Calculated properties

Within r²SCAN, ruthenium tetraphosphide (C2/c) is found to have a formation enthalpy of -0.5 eV/atom.